Calculated properties

InGaZnO$_4$ in the amorphous phase, Zn atom (bonded to 4 O; 3.80 Å from the defect) at an O vacancy (charge +2; the missing O was bonded to 2 Ga and 1 Zn; nearest metals Ga at 2.3 Å, Zn at 2.4 Å, Ga at 2.4 Å, Ga at 3.1 Å and In at 3.5 Å) by DFT-r2SCAN (remark: not checked against measurements; a learned potential made the glass; without the cell's charged background, about 0.2 eV higher per unit of positive charge; with the core hole its sign may differ) => initial-state Zn 1s binding-energy shift (relative to its element's mean in the defect-free film) 0.23 eV, initial-state Zn 1s binding-energy shift (relative to the same atom without the defect) 0.05 eV
amorphous InZnO_x (In/Zn = 1/5), Zn atom (bonded to 3 O and 1 H; to 4 O without the defect; 1.66 Å from the defect) at interstitial H (charge -1; as H on metal; nearest metals Zn at 1.6 Å, Zn at 1.7 Å, Zn at 2.7 Å, Zn at 2.7 Å and Zn at 2.8 Å) by DFT-r2SCAN (remark: not checked against measurements; a learned potential made the glass; usually not the lowest form at this charge; without the cell's charged background, about 0.2 eV higher per unit of positive charge; with the core hole its sign may differ) => initial-state Zn 1s binding-energy shift (relative to its element's mean in the defect-free film) 0.61 eV, initial-state Zn 1s binding-energy shift (relative to the same atom without the defect) 0.06 eV
amorphous InGaZnO_x (In/Ga/Zn molar ratio 1/3/6), Zn atom (bonded to 4 O; to 6 O without the defect; 3.92 Å from the defect) at an O vacancy (charge 0; the missing O was bonded to 1 Ga and 3 Zn; nearest metals Zn at 1.5 Å, Zn at 1.6 Å, Zn at 1.9 Å, Ga at 2.6 Å and Zn at 3.1 Å) by DFT-r2SCAN (remark: not checked against measurements; a learned potential made the glass; includes a lasting rearrangement of the glass; with the core hole its sign may differ) => initial-state Zn 1s binding-energy shift (relative to its element's mean in the defect-free film) 0.00 eV, initial-state Zn 1s binding-energy shift (relative to the same atom without the defect) 0.22 eV
amorphous InZnO_x (In/Zn = 1/3), Zn atom (with a share of the trapped electrons; neighbours O at 2.00, 2.03 and 2.10 Å; nearest metal Zn at 2.52 Å; 2.41 Å from the defect) at interstitial H (charge -1; as a hydroxyl; nearest metals Zn at 2.2 Å, Zn at 2.4 Å, Zn at 2.4 Å, Zn at 2.4 Å and Zn at 2.4 Å) by DFT-r2SCAN (remark: not checked against measurements; a learned potential made the glass; it may ionize in a larger cell; metals trap two of the electrons, and in HSE06 such forms are almost never as stable as charge +1; without the cell's charged background, about 0.2 eV higher per unit of positive charge; with the core hole its sign may differ) => initial-state Zn 1s binding-energy shift (relative to its element's mean in the defect-free film) 0.81 eV, initial-state Zn 1s binding-energy shift (relative to the same atom without the defect) 0.51 eV